Simulation summary

We ran DFT-HSE06 on MgRhF₆ (No. 147) and found that its net magnetic moment is 0.12 μB per atom.
When Cs2RbRuF6 (I4/m) is calculated with PET-OMat-S (machine-learned potential), the shear modulus (Hill average) is 5.53 GPa, the Young's modulus (Hill average) is 15.70 GPa, the elastic constant C11 is 43.77 GPa, the elastic constant C12 is 33.24 GPa, the elastic constant C13 is 19.65 GPa and the elastic constant C33 is 60.37 GPa.
When TiSi₃TaC₅ (No. 156) is calculated with MACE-MPA-0 (machine-learned potential), the elastic constant C44 is 63.57 GPa, the Poisson's ratio (Hill average) is 0.298, the longitudinal speed of sound in a polycrystal is 7.557 km/s, the transverse speed of sound in a polycrystal is 4.054 km/s and the elastic Debye temperature is 592.1 K.
When Hf₂Sn (No. 194) is calculated with DFT-r2SCAN, the formation energy is -0.32 eV per atom.
When Mg2Cd2S2SeTe (Amm2) is calculated with DFT (LDA), the hole mass (harmonic mean over directions) is 0.388 m_e.
We ran DFT-PBEsol on RhCo6Pt (P4/mmm) (-3% biaxial strain in the (100) plane) and found that its net magnetic moment is 1.38 μB per atom.
When Ag₄SiGeS₆ (No. 8) is calculated with MS1, the hole mass (harmonic mean over directions) is 1.067 m_e.
When ZrPtS₄ (No. 10) (+2% equibiaxial strain in (100), other strain components zero) is calculated with rev-vdW-DF2, the hole mass (harmonic mean over directions) is 0.623 m_e, the energy relative to the unstrained cell is 7.123 meV/atom and the mean in-plane stress, positive in tension is 2.841 GPa.
When Ac₂SeTeBr₂ (No. 164) is calculated with M06-SX, the computed smallest direct gap is 1.262 eV and the hole mass (harmonic mean over directions) is 0.362 m_e.
When NiSiP₂ (No. 115) (ordered P-4m2 structure) is calculated with DFT-r2SCAN, the density of states within about 0.4 eV of the Fermi level is 0.395 states/eV per atom.
We ran DFT-r2SCAN on Ti₂Nb₄Mo₈AlAg (No. 12) (uniaxially strained by -1.6% along [100]) and found that its volume is 16.1 Å³ per atom.
When GdFeGe₂ (No. 63) is calculated with DFT-PBEsol, the density is 8.441 g/cm³, the mean distance to the nearest neighbour is 2.487 Å, the lattice constant a is 4.126 Å, the lattice constant b is 16.52 Å, the lattice constant c is 4.138 Å and the mean distance from the Gd site to its 15 nearest neighbours is 3.166 Å.
We ran SevenNet-l3i5 (machine-learned potential) on Rh4Sb4SeS3 (R3) (-1.5% biaxial strain in the (0001) plane) and found that its volume is 19.0 Å³ per atom.
When Au₂CdGeS₄ (No. 38) is calculated with SCAN, the density of states within about 0.2 eV of the Fermi level is 0.174 states/eV per atom.
We ran PET-OMat-S (machine-learned potential) on Hf₃Cu₂AgS₈ (No. 166) and found that its volume is 20.3 Å³ per atom.
We ran MS2 on VTiTaGe3 (Imm2) and found that its computed band gap is 0.00 eV.